DD-RSH-CAM predicts that Ge3Se4O2 (space group P1) has a calculated energy band gap of 2.61 eV.

PBE0 predicts that LiScC (space group F-43m) (+2% uniaxial strain along [111], other dimensions held) has a calculated energy band gap of 2.34 eV.

HSE06 hybrid DFT gives Pb2ZrTiO6 (space group Pm) a calculated energy band gap of 3.90 eV.

vdW-DF3-opt2 gives SrLaPd2As2 (space group P-3m1) a calculated energy band gap of 0.00 eV.

DFT (PBEsol) gives Li2AlIrO4 (space group P2/m) ((100)-plane biaxial strain: +2%) a calculated energy band gap of 1.51 eV.

HSE12 gives SnBiSe3 (space group R-3) a calculated energy band gap of 0.69 eV.

r2SCAN meta-GGA gives Cs2PtCl2Br2 (space group Pmm2) ((001)-plane biaxial strain: -2%) a calculated energy band gap of 2.16 eV.

WC gives In5As4Sb (space group I-4m2) (+2.4% uniaxial strain along [001], other dimensions held) a calculated energy band gap of 0.00 eV.